Simulation summary

1. Si dangling bond (backed by two N and one O) near the interface of SiO2 on Si3N4, 0.7 Å into the amorphous Si3N4 from interface 2, total charge +1, reaction: Si-H → bare Si + H on a nearby anion: HSE06 hybrid DFT (remark: one path at one site in one model; the reactants have a lower arrangement; not checked against measurements) energy of the initial state relative to the neutral passivated site alone and a hole at the valence edge of amorphous Si3N4 0.03 eV